First-principles data

When TiRuF6 [R-3] is calculated with r²SCAN+U shifted to the HSE06 gap, the refractive index at long wavelengths is 2.21, the electronic permittivity is 4.89, the refractive index at 589 nm is 4.05, the birefringence at long wavelengths is 0.107, the birefringence at 589 nm is 0.447 and the onset of direct absorption at 1 per μm is 2.07 eV. When SrSnSi3O9 [P-6c2] is calculated with r²SCAN shifted to the HSE06 gap, the refractive index at long wavelengths is 1.62, the electronic permittivity is 2.62, the refractive index at 589 nm is 1.63, the birefringence at long wavelengths is 0.013, the birefringence at 589 nm is 0.014 and the Abbe number is 70.